{"formula": "Co3NiAl4", "sg": "P4/mmm", "xc": "r²SCAN", "mean Bader charge (Co) [e]": -2.05, "mean Bader charge (Ni) [e]": -1.80, "mean Bader charge (Al) [e]": 1.99}
{"formula": "IrSe2F", "sg": "R3m", "xc": "r²SCAN+rVV10", "mean Bader charge (Ir) [e]": 0.22, "mean Bader charge (Se) [e]": 0.20, "mean Bader charge (F) [e]": -0.62}
{"formula": "PtGaAl", "sg": "F-43m", "xc": "r²SCAN", "mean Bader charge (Pt) [e]": -2.58, "mean Bader charge (Ga) [e]": 0.58, "mean Bader charge (Al) [e]": 2.00}
{"formula": "AuBi3O6", "sg": "Cmc2_1", "xc": "r²SCAN", "mean Bader charge (Bi) [e]": 1.93, "mean Bader charge (Au) [e]": 1.04, "mean Bader charge (O) [e]": -1.14}
{"formula": "Zn2Ag4La3", "sg": "C2/m", "xc": "r²SCAN", "mean Bader charge (La) [e]": 1.42, "mean Bader charge (Ag) [e]": -0.86, "mean Bader charge (Zn) [e]": -0.42}
{"formula": "RhWTaTi", "sg": "F-43m", "xc": "r²SCAN", "mean Bader charge (Ti) [e]": 1.39, "mean Bader charge (Ta) [e]": 0.96, "mean Bader charge (W) [e]": -0.94, "mean Bader charge (Rh) [e]": -1.40}
{"formula": "InK3F6", "sg": "Pn-3", "xc": "r²SCAN", "mean Bader charge (K) [e]": 0.90, "mean Bader charge (In) [e]": 2.17, "mean Bader charge (F) [e]": -0.81}
{"formula": "CdHgS2", "sg": "Pna2_1", "xc": "r²SCAN+rVV10", "mean Bader charge (Hg) [e]": 0.60, "mean Bader charge (Cd) [e]": 0.94, "mean Bader charge (S) [e]": -0.77}
{"formula": "Ru2Pr2O7", "sg": "Fd-3m", "xc": "r²SCAN", "mean Bader charge (Pr) [e]": 2.23, "mean Bader charge (Ru) [e]": 1.88, "mean Bader charge (O) [e]": -1.18}
{"formula": "SnBa5Ge2", "sg": "I4/mcm", "xc": "r²SCAN", "mean Bader charge (Ba) [e]": 1.11, "mean Bader charge (Sn) [e]": -2.26, "mean Bader charge (Ge) [e]": -1.65}
{"formula": "Pb8TlO4Br9", "sg": "P4/n", "xc": "r²SCAN+rVV10", "mean Bader charge (Tl) [e]": 0.72, "mean Bader charge (Pb) [e]": 1.27, "mean Bader charge (O) [e]": -1.24, "mean Bader charge (Br) [e]": -0.66}
{"formula": "VTlLi2Se4", "sg": "I-42m", "xc": "r²SCAN+rVV10", "mean Bader charge (Li) [e]": 0.90, "mean Bader charge (Tl) [e]": 0.60, "mean Bader charge (V) [e]": 1.47, "mean Bader charge (Se) [e]": -0.96}